| crystal | space group | method | result |
|---|---|---|---|
| Nd4Bi3 | I-43d | DFT (r2SCAN) | bulk modulus 56 GPa |
| TmCu4Al7O16 | P2/m | r2SCAN+U | bulk modulus 188 GPa |
| AgAlP2Se6 | C2, #5 | r2SCAN+D4 | net moment 0.0 μB per atom |
| In6WO12 | R-3, #148 | DFT (r2SCAN) | elongation of the equilibrium shape 1; flatness of the equilibrium shape 1.269; share of the equilibrium shape on its main form of face 48 %; mean surface energy of the equilibrium shape 0.97 J/m²; formation energy of a 5 nm particle -1.840 eV per atom; sphericity of the equilibrium shape 0.88 |